Calculated properties

crystal, case, theory, remark, standard Gibbs energy change at 25 °C [kJ/mol]
"the aqueous conversion of [VO(C4H4O6)(OH)(H2O)2] (distorted octahedral, singlet, ligand bound by 1 alcohol O and 1 carboxyl O, protonated at alcohol O and carboxyl O) to [VO(C4H5O6)(OH)2] (tetrahedral, singlet, ligand bound by 1 alcohol O, protonated at alcohol O and carboxyl O ×2)", "balanced by liquid water; ligand, in any protonation state: L-tartrate", LC-ωPBE-D3(BJ)/SMD//B3LYP-D4 with no outer waters, not checked against measurements, -10.6
"the aqueous conversion of [Ce(NCS)(H2O)7]²⁺ (dodecahedral, doublet, ligand bound by 1 N) to [Ce(NCS)(H2O)8]²⁺ (capped square antiprismatic, doublet, ligand bound by 1 N)", "balanced by liquid water; ligand, in any protonation state: thiocyanate", LC-ωPBE-D3(BJ)/SMD//B3LYP-D4 with no outer waters, not checked against measurements, 6.4
"aqueous conversion of [B(C2H4NO2)(C2H5NO2)(OH)2] (tetrahedral, singlet, ligand bound by 1 amine N and 1 carboxyl O, protonated at amine N) to [B(C2H4NO2)2(OH)] (tetrahedral, singlet, ligand bound by 2 amine N and 1 carboxyl O)", "balanced by liquid water; ligand, in any protonation state: glycinate", LC-ωPBE-D3(BJ)/SMD//B3LYP-D4 with no outer waters, not checked against measurements, -6.5
"the aqueous conversion of [Ga(C5H10NO2S)(H2O)4]²⁺ (octahedral, singlet, ligand bound by 1 amine N and 1 carboxyl O) to [Ga(C5H11NO2S)(OH)(H2O)4]²⁺ (octahedral, singlet, ligand bound by 1 carboxyl O, protonated at amine N)", "balanced by liquid water; ligand, in any protonation state: L-methioninate", ωB97M-V/SMD//B3LYP-D4 with no outer waters, not checked against measurements, 12.4
"aqueous conversion of [Mn(C2H5NO2)(OH)(H2O)4]²⁺ (octahedral, quintet, ligand bound by 1 carboxyl O, protonated at amine N) to [Mn(C2H4NO2)(H2O)4]²⁺ (octahedral, quintet, ligand bound by 1 amine N and 1 carboxyl O)", "balanced by liquid water; ligand, in any protonation state: glycinate", PBE0-D3(BJ)/SMD//B3LYP-D4 with no outer waters, not checked against measurements, 2.3
"aqueous conversion of [Ti(C4H5O6)(OH)2(H2O)2]⁺ (distorted octahedral, singlet, ligand bound by 1 alcohol O and 1 alcohol OH, protonated at carboxyl O ×2 and coordinated alcohol O) to [Ti(C4H5O6)(OH)2(H2O)3]⁺ (octahedral, singlet, ligand bound by 1 carboxyl O, protonated at alcohol O ×2 and carboxyl O)", "balanced by liquid water; ligand, in any protonation state: L-tartrate", ωB97M-V/SMD//B3LYP-D4 with no outer waters, not checked against measurements, 11.9
"the aqueous conversion of [Ce(C5H8NO2)(H2O)7]²⁺ (capped square antiprismatic, doublet, ligand bound by 1 amine N and 1 carboxyl O) to [Ce(C5H8NO2)(H2O)8]²⁺ (capped square antiprismatic, doublet, ligand bound by 1 carboxyl O)", "balanced by liquid water; ligand, in any protonation state: L-prolinate", ωB97M-V/SMD//B3LYP-D4 with 12 explicit outer waters and a learned potential's vibrations, not checked against measurements; unsure by about 10 kJ/mol, 7.0
"aqueous conversion of [Ti(C2O4)2(H2O)3] (pentagonal bipyramidal, singlet, ligand bound by 4 carboxyl O) to [TiO(C2HO4)2(H2O)2] (pentagonal bipyramidal, singlet, ligand bound by 4 carboxyl O, protonated at carboxyl O ×2)", "balanced by liquid water; ligand, in any protonation state: oxalate", LC-ωPBE-D3(BJ)/SMD//B3LYP-D4 with no outer waters, not checked against measurements, -1.2
"aqueous conversion of [Zn(C7H4O3)(H2O)4] (octahedral, singlet, ligand bound by 1 carboxyl O and 1 phenolic O) to [Zn(C7H5O3)(OH)(H2O)3] (trigonal bipyramidal, singlet, ligand bound by 1 carboxyl O, protonated at phenolic O)", "balanced by liquid water; ligand, in any protonation state: salicylate", r²SCAN-D4/SMD//B3LYP-D4 with no outer waters, not checked against measurements, 7.6
"aqueous conversion of [Hg(NO3)(OH)(H2O)2] (distorted seesaw, singlet, ligand bound by 1 O) to [Hg(NO3)(OH)] (linear, singlet, ligand bound by 1 O)", "balanced by liquid water; ligand, in any protonation state: nitrate", ωB97M-V/SMD//B3LYP-D4 with no outer waters, not checked against measurements, -8.7
"aqueous conversion of [Te(C6H6O7)(OH)2(H2O)] (distorted octahedral, singlet, ligand bound by 1 alcohol O and 2 carboxyl O, protonated at carboxyl O ×2) to [Te(C6H6O7)(OH)2] (square pyramidal, singlet, ligand bound by 1 alcohol O and 2 carboxyl O, protonated at carboxyl O ×2)", "balanced by liquid water; ligand, in any protonation state: citrate", PBE0-D3(BJ)/SMD//B3LYP-D4 with no outer waters, not checked against measurements, -16.9
"aqueous conversion of [Sr(C4H5O6)(H2O)7]⁺ (dodecahedral, singlet, ligand bound by 1 carboxyl O, protonated at alcohol O ×2 and carboxyl O) to [Sr(C4H5O6)(H2O)6]⁺ (capped square antiprismatic, singlet, ligand bound by 2 alcohol OH and 1 carboxyl O, protonated at carboxyl O and coordinated alcohol O ×2)", "balanced by liquid water; ligand, in any protonation state: L-tartrate", PBE0-D3(BJ)/SMD//B3LYP-D4 with no outer waters, not checked against measurements, 15.4